{"compound": "the gas-phase dissociative electron attachment e⁻ + Ti(NCO)(OMe)3 → Ti(NCO)(OMe)2⁻ + OCH3", "method": "B2GP-PLYP-D3(BJ)//ωB97X-D3(BJ)", "remark": "not checked against measurements; a ground state's spin is unsure", "thermochemical onset at 0 K [eV]": 3.60}
{"compound": "amorphous In-Ga-Zn-O (In:Ga:Zn = 10:1:1)", "system": "O atom (of a hydroxyl; neighbours In at 2.13 Å (which has 6 O), In at 2.25 Å (6 O), In at 2.34 Å (6 O); H at 1.008 Å; 1.01 Å from the defect) at interstitial H (charge +1; as a hydroxyl; nearest metals Zn at 2.2 Å, In at 2.6 Å, In at 2.7 Å, In at 2.8 Å and In at 2.9 Å)", "method": "r2SCAN with half a core hole", "remark": "such values missed their lab check; a learned potential made the glass", "change in oxygen K-edge X-ray absorption onset energy from that of the same atom without the defect [eV]": 1.93, "O K-edge absorption centroid shift relative to the same atom without the defect [eV]": 1.69}
{"compound": "gaseous MoCp2F", "system": "name: bis(cyclopentadienyl)fluoromolybdenum", "method": "ωB97M-V//ωB97X-D3(BJ)", "remark": "spin-contaminated", "Mo 4d contribution to the orbital from which the electron is removed in vertical ionisation [%]": 68, "C 2p contribution to the orbital from which the electron is removed in vertical ionisation [%]": 22, "F 2p contribution to the orbital from which the electron is removed in vertical ionisation [%]": 8, "rms radius of the hole orbital for vertical ionization [Å]": 1.6}
{"compound": "a-MgSiO3", "system": "reaction Si-O + HF → Si-F + H-O of one molecule with one Si-O bond, at one typical 1.7 Å bond of the attacked SiO4 unit, leaving O shared by 2 Si and 1 Mg, its other bonds at 110° and 111° to this one", "method": "r2SCAN+rVV10", "remark": "this method missed its lab check on reaction energies; a learned potential made the glass; other bonds change too; the search is unsure in glasses with a metal; the search may have missed a lower form", "ΔE_r with respect to the isolated gas molecule and the empty glass host (exothermic if < 0) [eV]": -0.99}
{"compound": "EtSH adsorbed on a free monolayer of MoS2", "system": "0.72 intact molecules per nm²", "method": "HSE06-D3//r2SCAN+rVV10", "remark": "not checked against measurements", "E_slab+ads − E_slab − E_ads,free [eV]": -0.48}
{"compound": "H-terminated Ge(100)-(2×1) (one H per dimer atom)", "system": "band of the symmetric C-H stretch of CH3 bonded to C (3 modes per cell) at the reacting site after the step Ge-H* + Hf(NEtMe)4 → Ge-Hf(NEtMe)3* + HNEtMe, simulation cell of 1.3 nm²", "method": "GGA-PBEsol", "remark": "the product may have lower forms", "average length of the stretching bonds [Å]": 1.103}
{"compound": "tantalum nitride TaN", "space_group": "P-6m2, No. 187", "system": "vacancy-mediated Si diffusion, substituting for N, as a complex with a vacant N site", "method": "optB86b-vdW on r2SCAN geometries", "remark": "the same calculation in r2SCAN missed its lab check; may not be converged with the cell's size", "activation energy of diffusion at a fixed vacancy concentration [eV]": 3.72}
{"compound": "a-InGaZnO4 with 6.9 OH/nm²", "system": "reaction O-H* + O-MoO2Cl* → (O)2MoO2* + HCl (later ligand exchange; following O-H* + MoO2Cl2 → O-MoO2Cl* + HCl; the grafted Mo is bonded to one O and one OH of the surface), surface supercell of 1.16 nm²", "method": "RPBE//r2SCAN+rVV10", "remark": "r2SCAN+rVV10 missed its lab check on barriers; one patch of a glass that a learned potential made", "activation energy [eV]": 0.34, "reverse barrier from the adsorbed products [eV]": 0.11, "ΔE‡_overall, largest rise from any state to a subsequent one, desorption step included [eV]": 0.34}
{"compound": "3C-GaP", "system": "O dopant on a P site (O_P), ground-state configuration in each charge state", "method": "HSE06 hybrid DFT", "remark": "not checked against measurements", "formation enthalpy change ΔH_f of the defect (q = -1, E_F = E_VBM) at -1.5% hydrostatic volumetric strain [meV]": -135, "formation enthalpy change ΔH_f of the defect (q = -1, E_F = E_VBM) at +1.5% hydrostatic volumetric strain [meV]": 123, "change in defect formation energy at -2% biaxial strain in the (001) plane, most favorable orientation, charge state -1, Fermi level at the VBM [meV]": -561, "change in defect formation energy at +2% biaxial strain in the (001) plane, most favorable orientation, charge state -1, Fermi level at the VBM [meV]": -74, "change in defect formation energy at -1% strain under uniaxial stress along [110] for charge state -1, most favorable orientation, Fermi level at the VBM [meV]": -180, "change in defect formation energy at +1% strain under uniaxial stress along [110] for charge state -1, most favorable orientation, Fermi level at the VBM [meV]": -63}
{"compound": "the reaction CH3Cl* → CH3* + Cl* on Co/Si-terminated CoSi2(110)", "method": "r2SCAN+rVV10//rev-vdW-DF2", "remark": "the same calculation in rev-vdW-DF2 missed its lab check", "transition-state energy relative to the adsorbed reactant [eV]": 1.02, "transition-state energy relative to the gas-phase reactant [eV]": 0.40}
{"compound": "theta-Al2O3", "system": "O monovacancy (V_O), charge -1, spin 1/2, on the O site with 3 Al at a mean 1.79 Å, about Cs symmetry, nucleus: Al with 5 O at 1.89 to 2.07 Å, with the most spin", "method": "HSE06 hybrid DFT", "remark": "the isotropic part lacks core polarization", "²⁷Al isotropic hyperfine coupling constant [MHz]": 790, "axial part b of the aluminum-27 hyperfine interaction (A∥ = A_iso + 2b) [MHz]": 21.2}
{"compound": "H loss from HN(CH3)2* to give N(CH3)2* and H* on the Si-terminated (210) facet of HfSi (axis convention b < c < a)", "method": "optB88-vdW//rev-vdW-DF2", "remark": "not checked against measurements", "energy change of the surface reaction, each species adsorbed on its own [eV]": 0.38}
{"compound": "gaseous Me2C=CH2", "system": "name: isobutene", "method": "ωB97M-V without VV10//ωB97X-D3(BJ)", "permanent dipole moment [D]": 0.56, "orientationally averaged static electronic polarizability [Å³]": 7.86}
{"compound": "wurtzite ZnO", "space_group": "P63mc", "system": "interstitial N, charge +1, spin 1, about Cs symmetry, nucleus: Zn with 3 O at 1.92 to 1.93 Å and 1 N at 2.07 Å, 2.07 Å from the atom with the most spin, mean of 2 alike", "method": "HSE06 hybrid DFT", "remark": "the isotropic part lacks core polarization", "isotropic part of the zinc-67 hyperfine coupling [MHz]": 2.11, "axial hyperfine parameter b(⁶⁷Zn) (where A∥ = a + 2b) [MHz]": 3.63}
{"compound": "amorphous Ga2O3", "system": "one H2 molecule, at one cell's bottleneck, in a ring of 4 Ga and 4 O atoms, centred 1.56 Å from the nearest atom of the undisturbed glass, closest contact H to O 1.94 Å, at the transition state", "method": "r2SCAN+rVV10", "remark": "a learned potential made the glass; for the intact gas, which may also react with the glass", "harmonic wavenumber ν̃ of the highest-frequency guest mode in a rigid glass matrix [1/cm]": 4400, "2nd highest harmonic frequency of the guest (host atoms fixed) [1/cm]": 1090, "harmonic wavenumber ν̃ of the 3rd highest guest mode in a rigid glass matrix [1/cm]": 760, "4th highest harmonic frequency of the guest (host atoms fixed) [1/cm]": 600, "5th highest harmonic frequency of the guest (host atoms fixed) [1/cm]": 380}
{"compound": "SiH2SiH2(ads) on TiSi(210) (Si-term., b < c < a)", "method": "rev-vdW-DF2", "remark": "this method missed its lab check", "ΔE_f [SiH4(g)/H2(g) reference] [eV]": -1.66}
{"compound": "the aqueous cleavage of the Si-N bond of SiF3-NH2 (a cluster model of silicon nitride) by water (helped by H3PO4)", "system": "3 further explicit waters, etchant at 1 mol/L, associative path", "method": "ωB97M-V/SMD//B3LYP-D4", "remark": "this method missed its lab check; no saddle was found, so a constrained structure stands in for it", "Gibbs free energy change at 25 °C from the separated reactants to transition state 1 (Si-O bond-forming step) [kJ mol⁻¹]": 35.4}
{"compound": "reaction of Hf(NH2)3(NHHf(NH2)3) with H2O2 in water to yield Hf(NH2)4 and Hf(NH2)3(OOH)", "system": "solutes in molecular (undissociated) form, 1 M in pure water, implicit solvation only", "method": "ωB97M-V/C-PCM//B3LYP-D4", "remark": "checked against only a few measurements", "Gibbs free energy of reaction at 25 °C [kJ mol⁻¹]": -62.5}
{"compound": "wurtzite AlN", "space_group": "P63mc", "system": "interstitial N next to interstitial N, in its lowest form at each charge", "method": "r2SCAN meta-GGA", "remark": "not checked against measurements", "(+2/+1) CTL above the VBM [eV]": 1.58, "linear pressure coefficient of ε(+2/+1) − E_VBM [meV/GPa]": -2, "pressure coefficient of the (+2/+1) transition level relative to the conduction band, as depth below the CBM [meV/GPa]": 44}
{"compound": "reaction Ru(EtCp)(dmpd)* + H* → Ru(dmpd)* + EtCpH* on Ru(0001) precovered with 10.1 H per nm²", "system": "1.59 nm² cell, EtCpH: 1-ethylcyclopentadiene, dmpd: 2,4-dimethylpentadienyl", "method": "RPBE//rev-vdW-DF2", "remark": "the search may have missed a lower arrangement of the layer; only an estimate, as no saddle converged", "activation barrier from reactants adsorbed at infinite separation [eV]": 2.05}
{"compound": "tin tantalum sulfide SnTa3S6", "space_group": "P6_3/mcm, No. 193", "system": "cell and coordinates from the r²SCAN meta-GGA", "method": "r2SCAN + Boltzmann transport with a constant relaxation time", "remark": "this method missed its lab check on Hall coefficients for a constant mean free path; so anisotropic that a polycrystal's value can lie far from the mean", "low-field Hall coefficient R_0 for H ∥ a at T = 295 K [×10⁻¹⁰ m³/C]": 6.35, "normal Hall coefficient at 295 K in a weak magnetic field parallel to c (negative for n-type conduction) [×10⁻¹⁰ m³/C]": 14.3, "orientationally averaged weak-field ordinary Hall coefficient at 295 K [×10⁻¹⁰ m³/C]": 9.01}
{"compound": "Al", "space_group": "Fm-3m, No. 225", "system": "under (111)[1-10] shear, all other stress components relaxed", "method": "r2SCAN meta-GGA", "true shear stress at a shear strain of 1.4% [GPa]": 0.57, "true shear stress at a shear strain of 3.5% [GPa]": 1.42, "true shear stress at a shear strain of 7% [GPa]": 2.77, "true shear stress at a shear strain of 10.5% [GPa]": 3.77, "true shear stress at a shear strain of 14% [GPa]": 4.37}
{"compound": "monoclinic HfO2", "space_group": "P21/c", "system": "F on O's site, in its lowest form at each charge", "method": "HSEsol", "remark": "not checked against measurements", "(0/-1) CTL above the VBM [eV]": 5.62, "linear pressure coefficient of ε(0/-1) − E_VBM [meV/GPa]": 22, "pressure coefficient of the (0/-1) transition level relative to the conduction band, as depth below the CBM [meV/GPa]": -10}
{"compound": "SiMe3Cl adsorbed on β-Si3N4(0001) with 6.0 F and 6.0 NH per nm²", "system": "0.67 intact molecules per nm²", "method": "rev-vdW-DF2//r2SCAN+rVV10", "remark": "not checked against measurements", "E_slab+ads − E_slab − E_ads,free [eV]": -0.39}
{"compound": "initially bare TiN(100), after replacing 1.4 N per nm² by O", "system": "removal of one surface atom as Ti(g), 0.71 nm² cell", "method": "rev-vdW-DF2//r2SCAN+rVV10", "remark": "not checked against measurements; an upper bound", "ΔE_removal at the most favorable site found, with any ligands drawn from the surface [eV]": 8.59}
{"compound": "the reaction MoO(PhEt)* → MoO* + PhEt* on Mo(110)", "system": "PhEt: ethylbenzene", "method": "harmonic transition-state theory on optB88-vdW//rev-vdW-DF2", "remark": "the same calculation in rev-vdW-DF2 missed its lab check on barriers; the saddle has no imaginary mode on a rigid slab", "log10(k_f/s⁻¹) at 200 °C": 6.3, "log10(k_f/s⁻¹) at 300 °C": 7.4, "log10(k_f/s⁻¹) at 400 °C": 8.2, "log10 of the reverse rate constant in s⁻¹ at 300 °C, per site at unit coverages": 9.2}
{"compound": "fluorine incorporated in place of oxygen in an amorphous oxide of In, Ga and Zn in the atomic ratio 1:1:4", "system": "site: O, original first shell: 3 Zn at 1.87/1.92/1.93 Å + 1 In at 2.24 Å", "method": "HSE06 (relaxed in HSE06)", "remark": "a learned potential made the glass; not checked against measurements; one site in one model", "reaction energy E_r for occupying the vacant O site from ½F2 (charge state going from 0 to +1, electron chemical potential at the CBM, negative if downhill) [eV]": -3.63, "reaction energy E_r for occupying the vacant O site from ½F2 (charge state going from +2 to +1, electron chemical potential at the CBM, negative if downhill) [eV]": -4.67}
{"compound": "amorphous In2O3", "system": "In atom (bonded to 5 O at 2.03 to 2.29 Å), defect-free, melt-quenched sample 3", "method": "LAK on r2SCAN geometries", "remark": "such values missed their lab check, which had only other elements; a learned potential made the glass", "¹¹⁵In C_Q [MHz]": 199}
{"compound": "Cr + Sn system (two neutral atoms in free space)", "system": "lowest electronic state found, head-on collision, vs. center-of-mass energy", "method": "scalar-relativistic LDA", "remark": "not checked against measurements", "internuclear separation at closest approach for E = 1 eV [Å]": 1.910, "internuclear separation at closest approach for E = 3 eV [Å]": 1.803, "internuclear separation at closest approach for E = 10 eV [Å]": 1.611, "internuclear separation at closest approach for E = 30 eV [Å]": 1.384, "internuclear separation at closest approach for E = 100 eV [Å]": 1.105, "internuclear separation at closest approach for E = 300 eV [Å]": 0.843}
{"compound": "diamond cubic Si", "space_group": "Fd-3m, No. 227", "system": "H interstitial (H_i), in the most stable geometry along its diffusion pathway", "method": "GGA-PBEsol", "remark": "the same calculation in r2SCAN missed its lab check", "defect relaxation volume in charge state -1 at E_F = E_VBM [Å³]": -0.8, "charge-state -1 relaxation volume, Fermi level pinned to the conduction band edge [Å³]": 2.2}
{"compound": "N-doped Pca2₁ Hf0.5Zr0.5O2 with N substituting on 9.38% of the anion sublattice and compensating O vacancies on 4.69% of O sites", "system": "zero pressure, one Hf16Zr16O55N6 SQS", "method": "r2SCAN+rVV10", "remark": "a more distorted form of the stress-free polar phase is lower", "average effective coordination number of N": 3.8, "mean bond distance of N to its bonded neighbours [Å]": 2.146}
{"compound": "the first transition state in the aqueous cleavage of the Si-N bond of Si(OH)3-NHSiH3 (a cluster model of silicon nitride) by NH2O⁻", "system": "3 further explicit waters, etchant at 1 mol/L, associative path; at this point: Si-O forms", "method": "ωB97M-V/SMD//B3LYP-D4", "Wiberg index of the scissile Si–N bond to the leaving group": 0.74, "central Si atomic charge (IAO) [e]": 1.83, "IAO charge on the leaving N [e]": -1.20, "Si-O Wiberg bond order (forming bond)": 0.21}